We ran r²SCAN+rVV10 on TlLaO2 [R-3m] and found that its formation energy from the elements is -2.48 eV atom⁻¹.
We ran r²SCAN on Mg$_3$Se$_2$S [Cmc2$_1$] and found that its ion-clamped dielectric constant (r²SCAN) is 4.09.
When a scheelite-type lutetium arsenate(001) slab is calculated with r²SCAN, the E$_{surf}$ is 0.93 J m-2.
When GaIn$_3$O$_6$ [Cm] is calculated with r²SCAN, the mass per unit volume is 6.42 g/cm^3, the signed distance to the hull of all other phases (positive above) is 86 meV atom⁻¹ and the cohesive energy (E$_{coh}$) is 4.53 eV atom⁻¹.
When a GaYCaGeO$_6$(100) slab [P2$_1$] is calculated with r²SCAN+rVV10, the E$_{surf}$ is 1.67 J m-2.
We ran r²SCAN on the (10-10) surface of ThC [P63/mmc] and found that its E$_{surf}$ is 1.17 J m-2.
When Al$_6$MgAs$_4$Se$_4$ [F$\bar{4}$3m] is calculated with r²SCAN+rVV10, the shear modulus is 32 GPa and the Young's modulus (Y) is 81 GPa.
We ran r²SCAN on the (001) surface of Li2Ga2SiTe2S4 [I-42d] and found that its E$_{surf}$ is 0.48 J m-2.